First-principles data

aqueous [MoF4(H2O)2], octahedral, triplet; ωB97M-V/SMD//B3LYP-D4 with no outer waters (remark: a structure keeps a stray imaginary mode); intrinsic atomic orbital (IAO) charge of the Mo atom 1.90 e; IAO charge per coordinated F (avg.) -0.58 e; average net charge per water ligand from IAO population analysis 0.22 e; charge of the most positive hydrogen atom in the intrinsic atomic orbital basis 0.451 e; electron spin population at the molybdenum centre 1.80
isolated Sn adatom on Ru(0001), adsorption only, no surface reaction; PBEsol (remark: the same calculation in r2SCAN+rVV10 missed its lab check; the program warned about an electronic state); −E$_{ads}$, relative to the free atom (positive for stable adsorption) 4.78 eV
Re(CO)$_{5}$Br (solid), molecular crystal, orthorhombic, sp. gr. Pnma, 4 f.u. per unit cell; rev-vdW-DF2 (remark: this method missed its lab check on differences between like compounds); zero-point energy change on sublimation -2.9 kJ/mol
Cu in Fm-3m, free-standing 0.62 nm thick (111) film, 3 atomic layers, with 9 N atoms/nm² adsorbed in an ordered layer on the top face; RPBE on rescaled r2SCAN geometries (remark: not checked against measurements); adsorption energy per N atom relative to ½ N$_{2}$ (negative = bound, no ZPE) 2.21 eV
W in Im$\bar{3}$m, No. 229, freestanding 3.01 nm thick membrane with (100) surface orientation, made, 19-atomic-layer-thick film; RPBE on rescaled r2SCAN geometries (remark: not checked against measurements); formation energy per atom relative to the parent bulk crystal at 0 K 0.258 eV atom⁻¹; effective surface energy γ$_{eff}$ at 0 K (excess energy per nominal area) 3.84 J m⁻²
surface reaction AlH$_{2}$I_ads → AlHI_ads + H_ads on single-crystal Mo(110); harmonic transition-state theory on optB88-vdW//rev-vdW-DF2 (remark: the same calculation in rev-vdW-DF2 missed its lab check on barriers; an adsorbate has partly split); log10(k$_{rev}$/s⁻¹) at 300 °C, per site at unit coverages 12.7
a bilayer of α-In2Se3 (fourfold side up) on α-In2Se3 (fourfold side down) in AbBcA CaBbC stacking, sites lettered from the bottom, anions in capitals; optB86b-vdW (remark: not checked against measurements; sensitive to the choice of valence shells); energy relative to AbBcA BcAaB stacking 18.77 meV per unit cell; interlayer distance between facing atomic planes 3.007 Å
4-layer stack of MoSi2N4 in AbBcBbA BcCaCcB CaAbAaC AbBcBbA stacking, stacking written from the bottom layer up, anion sites capitalized; rev-vdW-DF2 with spin-orbit coupling (remark: not checked against measurements); layer 1 contribution to the CBM (layers counted from the bottom) 0.00 %; layer 2 contribution to the CBM (layers counted from the bottom) 0.00 %; layer 3 contribution to the CBM (layers counted from the bottom) 0.00 %; layer 4 contribution to the CBM (layers counted from the bottom) 100 %
[Pd(OH)(H$_{2}$O)$_{3}$]⁺ dissolved in water, S = 0 state in square-planar geometry; B3LYP-D4/C-PCM with no outer waters; r(Pd-OH) 1.950 Å; d$_{min}$(Pd–OH2) 2.063 Å; largest Pd–O$_{w}$ bond distance 2.107 Å
pristine m-HfO$_{2}$($\bar{1}$11), ordered monolayer of the thiol C4H10S (R-SH → RS* + H*, R = butyl, H* on a surface anion); rev-vdW-DF2 (remark: not checked against measurements; a small difference, which magnifies errors; at one density or more, protons moved, so the layer isn't quite the equation's product); grafting energy per additional molecule between grafting densities of 2.29 and 4.58 nm⁻² (negative = favourable) -1.0 eV
otherwise H-passivated Ge(001)-(2×1) surface, band of the Ge-H stretch of GeH bonded to two Ge (one mode per cell) at the reacting site after the step GeH3* → GeH* + H2(g) (at the two atoms of one dimer (Ge-GeH3 and Ge-H)), cell area 2.6 nm²; r2SCAN+rVV10 (remark: not checked against measurements; this method's intensities are noisy on Si and Ge, and weak ones by twofold or more; the product may have lower forms); IR band intensity per simulation cell (electric field along the surface normal) 13 km/mol
(0001)-oriented GaN with an otherwise H-terminated surface and one Al in place of the nearest top atom of the same kind that is not bound to the reacting site, reaction NH2* + H* → NH3(g) (recombinative desorption) at two neighbouring top atoms (Ga-NH2 and Ga-H), H on 3 of every 4 surface atoms, 1.05 nm² slab cell; HSE06-D3(BJ)//r2SCAN+rVV10 (remark: r2SCAN+rVV10 missed its lab check on barriers; the surface rearranged as it relaxed); barrier height with respect to the start of the path 1.76 eV; backward barrier from the adsorbed products 0.56 eV; overall reaction barrier, maximum energy rise from any state to a subsequent state, including product desorption 3.05 eV